crystal, symmetry, case, method, remark, result
ZrGe, F-43m, -, SCAN, -, ΔH_f 0.19 eV/atom
CdSiF6, R-3, -, DFT-PBEsol, without LO-TO splitting, highest-frequency Γ mode without LO–TO splitting 688 cm-1
RhIr2Fe, I-4m2, P = 4 GPa, DFT-PBEsol, -, magnetic moment per atom 0.65 μB/atom
InAlAsSb, Pmm2, -2.4% biaxial strain in the (100) plane, DFT-PBEsol, -, strain energy 11.59 meV per atom; average in-plane stress (σ_xx + σ_yy)/2 (tensile > 0) -2.648 GPa